Computed values

PET-OMat-S (machine-learned potential) gives Sn3In (I4/mmm, No. 139) a polycrystalline shear modulus in the Voigt-Reuss-Hill approximation of 5.10 GPa, an E_Hill of 14.70 GPa, a single-crystal elastic constant C11 of 53.74 GPa, a single-crystal elastic constant C12 of 38.69 GPa, a single-crystal elastic constant C13 of 35.66 GPa and a single-crystal elastic constant C33 of 47.51 GPa. DFT-r2SCAN gives TiNbCN (P3m1, No. 156) an atomic volume of 10.7 Å³/atom. DFT-r2SCAN predicts that β-cobalt monoaluminide has a bulk resistivity at room temperature of 3.5 μΩ·cm. When it is measured, the resistivity is 16.6 μΩ cm. DFT-r2SCAN gives fluorite-type In2Au (uniaxial [001] strain of -1%) an electronic density of states near the Fermi level (within about 0.2 eV) of 0.329 states/eV per atom, a mean carrier speed at the Fermi energy of 12.12 10⁵ m/s, a strain energy E_s of 0.030 meV/atom and an axial stress under uniaxial loading (tensile positive) of -0.277 GPa. PW91 predicts that BeTe (beryllium telluride) (F-43m, No. 216) (uniaxial [111] strain of -2%) has an electron effective mass m* of 0.37 m₀. DFT-r2SCAN predicts that KTaO3 (potassium metatantalate) (Pm-3m, No. 221) (uniaxial [001] strain of -4.5%) has a D_calc of 7.197 g/cm3, an average distance from each atom to its closest neighbor of 2.123 Å, a shortest center-to-vertex distance in the O coordination polyhedron of 1.908 Å, a longest O bond length in the first coordination shell of 2.013 Å and a mean strain normal to the load axis of 0.746 %. Experimentally, unstrained KTaO3 (cubic perovskite, Pm-3m) has a density of 7.012 g/cm³. GFN1-xTB (tight binding) gives ordered Sn0.25Si0.75 (P-4m2, No. 115) (uniaxial [100] strain of -1.6%) a strain energy E_s of 1.633 meV/atom and an axial stress under uniaxial loading (tensile positive) of -1.453 GPa. DFT-PBEsol gives MgGeSe3 (R-3, No. 148) an atomic volume of 22.2 Å³/atom.